{"compound": "InGaAl₂O₆", "space_group": "R3̄", "method": "GGA-PBEsol", "remark": "doubtful", "hole mass (harmonic mean over directions) [m_e]": 1.927}
{"compound": "LiFeI₄", "space_group": "I4̄", "method": "GGA-PBEsol", "remark": "not the ground state", "hole mass (harmonic mean over directions) [m_e]": 0.772, "shear modulus (Hill average) [GPa]": 3.56, "Young's modulus (Hill average) [GPa]": 9.10, "elastic constant C11 [GPa]": 10.38, "elastic constant C12 [GPa]": 2.88, "elastic constant C13 [GPa]": 6.26}
{"compound": "Al4SnO8", "space_group": "C2/m", "method": "DFT-LDA", "hole mass (harmonic mean over directions) [m_e]": 3.740}
{"compound": "BePb₃S₄", "space_group": "C2/m", "method": "GGA-PBEsol", "hole mass (harmonic mean over directions) [m_e]": 0.278, "shear modulus (Hill average) [GPa]": 17.34, "Young's modulus (Hill average) [GPa]": 43.58, "Poisson's ratio (Hill average)": 0.256, "longitudinal speed of sound in a polycrystal [km/s]": 2.883}
{"compound": "Ag₂SnSeTe₂", "space_group": "Cmc2₁", "method": "HSE06 hybrid DFT", "remark": "doubtful", "hole mass (harmonic mean over directions) [m_e]": 0.579}
{"compound": "In₄AlP₅", "space_group": "Imm2", "method": "r2SCAN meta-GGA", "hole mass (harmonic mean over directions) [m_e]": 0.236}
{"compound": "lanthanum orthoantimonate", "space_group": "Cmmm", "method": "GGA-PBEsol", "hole mass (harmonic mean over directions) [m_e]": 1.048, "shear modulus (Hill average) [GPa]": 54.37, "Young's modulus (Hill average) [GPa]": 145.4, "Poisson's ratio (Hill average)": 0.337, "longitudinal speed of sound in a polycrystal [km/s]": 6.039}
{"compound": "Ca₂Zn₃S₄Se", "space_group": "I4̄m2", "method": "r2SCAN meta-GGA", "remark": "doubtful", "hole mass (harmonic mean over directions) [m_e]": 1.570}